crystal; space group; functional; remark; magnetic moment [μB/atom]
orthorhombic Ca2PtO4; No. 65; r²SCAN; -; 0.00
tetragonal CdIn2SnP4; No. 121; HSE06+D3; -; 0.00
tetragonal Ti5CoSb2; No. 140; r²SCAN; -; 0.34
NbAl2; P63/mmc; r²SCAN; -; 0.00
orthorhombic Ni4Pt; No. 74; r²SCAN; -; 0.69
rhombohedral Th2C; No. 166; r2SCAN+rVV10; -; 0.05
orthorhombic SrZn2As2; No. 62; r²SCAN; -; 0.00
cubic BaSrCaMoO6; No. 216; r²SCAN; -; 0.00
orthorhombic HoNiSi; No. 62; r²SCAN; 4f moments left out; 0.00
orthorhombic Y3Ga3Si; No. 44; r²SCAN; the magnetic order is undecided; 0.10
triclinic Cu3(PO4)2; No. 2; r²SCAN; -; 0.00
monoclinic Na2BiO3; No. 15; r²SCAN; -; 0.00
tetragonal YRhIn5; No. 123; r²SCAN; -; 0.00
monoclinic CaLa8Ir4; No. 12; r²SCAN; -; 0.00
orthorhombic Ta3B4; No. 71; r²SCAN; -; 0.00
RbTlSe3; P21/c; r²SCAN; -; 0.00